Compound; Space group; Theory; Spin-orbit split-off energy ΔSO (r2SCAN) [eV]; VBM spin splitting (r2SCAN) [meV]; r²SCAN linear spin-splitting constant α_VBM [eV Å]; r2SCAN Rashba fraction of the VBM spin texture [%]; Fraction of the valence-band-edge spin texture along a single axis (r2SCAN) [%]
HgZnSi2As4; I-4; r²SCAN with spin-orbit coupling; 0.329; 0.000; 0.22; 0.00; 50